Computed values

HfO2:(La,Ta) in the polar Pca2₁ phase, on 3.12% and 3.12% of cation sites respectively, σ = 0, single SQS configuration, Hf30LaTaO64 by r²SCAN+rVV10 → crystal density 10.398 g/cc, effective frequency of the polar lattice vibrations 304 cm-1
Mo_2 cluster adsorbed on Ru(0001), most favorable adsorption geometry found, cluster unreacted with the surface by RPBE (remark: the same calculation in r2SCAN+rVV10 missed its lab check) → E_b/n relative to isolated adatoms (positive = attractive) -0.09 eV, detachment energy of one atom to an isolated adatom -0.18 eV, E_f/atom, referenced to the bulk metal 0.95 eV, cluster binding energy per atom with respect to atoms in vacuum (> 0 if bound) 4.70 eV
gas-phase abstraction Nb((CH3)3CN)(N(CH3)2)3 + H → Nb((CH3)3CN)(CH3NCH2)(N(CH3)2)2 + H2 by transition-state theory with Eckart tunneling on r²SCAN-D4//ωB97X-D3(BJ) (remark: not checked against measurements) → log10 k at 100 °C (high-pressure limit, k in cm³ molecule⁻¹ s⁻¹) -8.8, log10 k at 200 °C (high-pressure limit, k in cm³ molecule⁻¹ s⁻¹) -8.8, log10 k at 300 °C (high-pressure limit, k in cm³ molecule⁻¹ s⁻¹) -9.0, log10 k at 400 °C (high-pressure limit, k in cm³ molecule⁻¹ s⁻¹) -9.1
gaseous TaH2F3, name: trifluorodihydridotantalum by ωB97M-V//ωB97X-D3(BJ) → weight of Ta-centered 5d orbitals in the relaxed anion's excess-electron orbital 77 %, weight of H-centered 1s orbitals in the relaxed anion's excess-electron orbital 8 %, weight of Ta-centered 6s orbitals in the relaxed anion's excess-electron orbital 7 %, share of the attached electron's orbital in the relaxed anion not accounted for by the isolated atoms' occupied shells 4 %, excess-electron orbital RMS radius (optimised anion) 1.5 Å
the gas-phase dissociative ionization e⁻ + VCl3(SH) → VCl2(SH) + Cl⁺ + 2 e⁻ by B2GP-PLYP-D3(BJ)//ωB97X-D3(BJ) (remark: not checked against measurements) → thermodynamic energy threshold E_thr at 0 K 16.42 eV
gas-phase dissociative electron attachment e⁻ + Rh(NH2)(chd) → Rh(chd) + NH2⁻, chd: 1,3-cyclohexadiene by ωB97M-V//ωB97X-D3(BJ) (remark: not checked against measurements) → thermodynamic energy threshold E_thr at 0 K 2.73 eV
aluminum nitride (AlN), N-on-Al antisite defect (N_{Al}), charge +2, atom: Al with 4 N at 1.85 to 2.05 Å, 3.1 Å from the defect by PBEsol ΔSCF on r²SCAN geometries (remark: such values missed their lab check, which had only other elements) → ΔBE(Al 2p) vs. defect-free bulk 1.19 eV
R3m InGaZnO4 with Si substituted for 6.25% of the In atoms (7.7×10²⁰ cm⁻³), crystalline, Ga and Zn in distinct layers, ordered neutral dopants, lattice constants fixed at pristine r2SCAN values, SOC neglected by TASK on r²SCAN geometries (remark: not checked against measurements) → VBM shift upon doping, with host-core alignment 0.009 eV, spectral weight retained by the valence band edge 97 %, Si character at the top of the valence band 0.0 %, host-core-aligned shift of the conduction band minimum (CBM) with doping -0.098 eV, Bloch character retained by the conduction band edge 99 %, Si-projected weight of the conduction-band edge 0.9 %
Al(CH3) overlayer on θ-CuAl2(001) with Al termination, in-plane cell area 1.46 nm² by RPBE//rev-vdW-DF2 (remark: not checked against measurements; at best metastable in rev-vdW-DF2) → mean energy of formation per adsorbate from Al(s), CH4(g) and H2(g) at 10.9 per nm² 1.14 eV
gas-phase dissociative electron attachment e⁻ + Ti(NMe2)2(OH) → Ti(NMe2)2⁻ + OH by PBE0-D3(BJ)//ωB97X-D3(BJ) (remark: not checked against measurements) → thermodynamic energy threshold E_thr at 0 K 4.85 eV
an isolated pair of neutral Li and Y atoms, lowest electronic state found, relative to the separate atoms by scalar-relativistic PBE0 (remark: not checked against measurements) → pair potential V(r) at r = 2.4 Å -0.207 eV
amorphous In-Ga-O with In:Ga = 1:5, 11 O atoms (those within 4 Å of the defect) at an O vacancy (charge +2; the missing O was bonded to 1 In and 2 Ga; nearest metals Ga at 2.0 Å, In at 2.4 Å, Ga at 2.5 Å, Ga at 3.4 Å and Ga at 3.7 Å) by r²SCAN (remark: not checked against measurements; a learned potential made the glass; the structure isn't a minimum in HSE06; includes a lasting rearrangement of the glass; without the cell's charged background, about 0.2 eV higher per unit of positive charge) → initial-state contribution to the mean oxygen 1s binding-energy shift from the same atoms in the absence of the defect 0.08 eV
dimolybdenum nitride (Mo2N) (I4_1/amd, no. 141), Ta dissolved, rich limits from the elemental reference phases or the onset of spontaneous vacancy formation, neglecting secondary compound phases by PBEsol on r²SCAN geometries (remark: not checked against measurements; the host's order may not be its lowest; the perfect host can distort, which makes this less sure; the whole cell distorts, so it may depend on the cell's size; a lower, rearranged form of the interstitial may be missing; this route is in doubt) → Mo-rich equilibrium activation enthalpy of interstitial diffusion, with its most stable site as the zero of energy 8.51 eV, N-rich equilibrium activation enthalpy of interstitial diffusion, with its most stable site as the zero of energy 8.81 eV
zirconium diboride (ZrB2) (P6/mmm, no. 191), W dissolved, rich limits from the elemental reference phases or the onset of spontaneous vacancy formation, neglecting secondary compound phases by PBEsol on r²SCAN geometries (remark: the same calculation in r2SCAN missed its lab check; may not be converged with the cell's size; this route is in doubt) → activation energy for Zr-vacancy-mediated diffusion at equilibrium under Zr-rich conditions, referenced to the most stable site 12.08 eV, equilibrium activation energy Q for diffusion via Zr vacancies in the B-rich limit, measured from its lowest-energy site 8.84 eV
gaseous GaCl3(C2H4), name: trichloro(ethylene)gallium by CCSD(T)//ωB97X-D3(BJ) (remark: not checked against measurements) → ionisation energy (vertical) 11.38 eV, adiabatic electron affinity EA_ad 2.04 eV, vertical detachment energy (VDE) of the anion 3.35 eV
amorphous In-Ga-Zn oxide (In:Ga:Zn = 1:4:1), O atom (bonded to 1 In, 1 Ga and 1 Zn; 3.20 Å from the defect) at an O vacancy (charge +2; the missing O was bonded to 2 In and 1 Ga; nearest metals Ga at 2.2 Å, In at 2.5 Å, In at 2.6 Å, Ga at 3.1 Å and In at 3.4 Å) by r²SCAN (remark: such values missed their lab check; a learned potential made the glass) → C_Q(¹⁷O) 5.59 MHz, EFG tensor asymmetry 0.19